- bare Mo(110) versus amorphous Si₃N₄ with 4.3 NH₂ and 4.3 NH per nm², initial uptake of tricarbonyl(cycloheptatriene)molybdenum after the inhibitor aniline (100 Pa; a full layer wherever it stays), precursor at 10 Pa: transition-state theory on optB88-vdW//r²SCAN+rVV10 (no better than guessing on published processes) (remark: r2SCAN+rVV10 missed its lab check on sticking probabilities; first steps on ideal surfaces, not a film's selectivity; one patch of a glass that a learned potential made; the slab has a lower form; this approach missed its lab check on selectivity; uptake on Mo(110) is rough) log10[uptake rate on Mo(110) / uptake rate on Si₃N₄] at 150 °C -10.6, log10[uptake rate on Mo(110) / uptake rate on Si₃N₄] at 250 °C -9.1, log10[uptake rate on Mo(110) / uptake rate on Si₃N₄] at 350 °C -8.5